DFT results

Q: What does r2SCAN give for Zr2Ni5Ir [Pbam]?
A: The states at the Fermi level is 0.50 per eV per atom.